Simulation summary

## reaction Ta((CH3)3CN)(N(CH3)2)2* → Ta(N(CH3)2)2* + (CH3)3CN* on Si-terminated TaSi2(10-12)
optB88-vdW//rev-vdW-DF2 results
remark: the same calculation in rev-vdW-DF2 missed its lab check
activation barrier from the adsorbed reactant: 1.38 eV

## the reaction MoO(HCl)(NH2)* → MoO(NH2)* + HCl* on Mo/N-terminated β-Mo2N(001)
RPBE//rev-vdW-DF2 results
remark: only an estimate, as no saddle converged; the top lies below the separated reactants or products
activation barrier from the adsorbed reactant: -0.03 eV

## elementary step CH$_{3}$N(CH$_{2}$)CH$_{2}$* → CH$_{3}$N(CH)CH$_{2}$* + H* at the Al/Ir-terminated (110) surface of IrAl
RPBE//rev-vdW-DF2 results
activation barrier from the adsorbed reactant: 1.12 eV

## elementary step Mo(CH$_{2}$CHCHCH$_{2}$)* + * → Mo* + CH$_{2}$CHCHCH$_{2}$* on Mo(110)
RPBE//rev-vdW-DF2 results
activation barrier from the adsorbed reactant: 0.56 eV

## decomposition of adsorbed SiH$_{3}$SiH$_{2}$ to adsorbed SiH$_{3}$ and adsorbed SiH$_{2}$ on Co/Si-terminated CoSi$_{2}$(110)
r2SCAN+rVV10//rev-vdW-DF2 results
remark: the same calculation in rev-vdW-DF2 missed its lab check; a bond is so stretched that an adsorbate may be little more than its pieces; the barrier may be far too high, as the path may not begin at the reactant's lowest pose; an earlier saddle may be higher
activation barrier from the adsorbed reactant: 0.53 eV

## the reaction CH3NH2* → CH2NH2* + H* on Rh(111)
r2SCAN+rVV10//rev-vdW-DF2 results
remark: the same calculation in rev-vdW-DF2 missed its lab check; the slab's lower magnetic state isn't used
activation barrier from the adsorbed reactant: 0.72 eV
energy of the transition state relative to the gas-phase reactant: -0.78 eV

## loss of one H atom from adsorbed PH$_{2}$ to the Ru(0001) surface, leaving PH* and H*
rev-vdW-DF2 results
remark: this method missed its lab check; the saddle is mainly another motion than the bond's breaking
activation barrier from the adsorbed reactant: 0.23 eV

## reaction Ti(N(CH3)2)(NH3)* → Ti(HN(CH3)2)(NH2)* on N/Ti-terminated TiN(100)
rev-vdW-DF2 results
remark: this method missed its lab check
activation barrier from the adsorbed reactant: 1.17 eV

## RhCl(PF3)* ⟶ Rh(PF3)* + Cl* at the Si-terminated (011) facet of RhSi (MnP structure type, lattice constants b < a < c)
rev-vdW-DF2 results
remark: this method missed its lab check
activation barrier from the adsorbed reactant: 0.34 eV

## reaction SiClI* → SiCl* + I* on Si-terminated ZrSi2(021) (axes c < a < b)
RPBE//rev-vdW-DF2 results
activation barrier from the adsorbed reactant: 0.26 eV

## the reaction SiH3OCH(CH2N(CH3)2)(CH3)* → SiH2OCH(CH2N(CH3)2)(CH3)* + H* on Ni-terminated δ-Ni2Si(100) (axes b < a < c)
rev-vdW-DF2 results
remark: this method missed its lab check; it probably has a faster way to split
activation barrier from the adsorbed reactant: 0.01 eV
energy of the transition state relative to the gas-phase reactant: -3.07 eV

## HF* → F* + H* on Al/Co-terminated CoAl(110)
rev-vdW-DF2 results
remark: this method missed its lab check
activation barrier from the adsorbed reactant: 0.13 eV
energy of the transition state relative to the gas-phase reactant: -0.12 eV

## the reaction Ti(N(CH3)2)2* → Ti(N(CH3)2)* + N(CH3)2* on Si-terminated C49-TiSi2(021) (axes a < c < b)
optB88-vdW//rev-vdW-DF2 results
remark: the same calculation in rev-vdW-DF2 missed its lab check
activation barrier from the adsorbed reactant: 0.34 eV

## CCHCHC(a) → CHCHC(a) + C(a) on the iridium (111) surface
optB88-vdW//rev-vdW-DF2 results
remark: the same calculation in rev-vdW-DF2 missed its lab check
activation barrier from the adsorbed reactant: 1.65 eV

## reaction Al(CH$_{3}$)$_{2}$Cl(a) → Al(CH$_{3}$)$_{2}$(a) + Cl(a) on Al-terminated γ-TiAl(110)
RPBE//rev-vdW-DF2 results
remark: the top lies below the separated reactants or products
activation barrier from the adsorbed reactant: 0.21 eV
energy of the transition state relative to the gas-phase reactant: -0.29 eV

## loss of one H atom from adsorbed CH$_{2}$CH to the surface, forming C$_{2}$H$_{2}$* and H*, on Al-terminated Al$_{3}$Ta(110)
r2SCAN+rVV10//rev-vdW-DF2 results
remark: the same calculation in rev-vdW-DF2 missed its lab check
activation barrier from the adsorbed reactant: 1.02 eV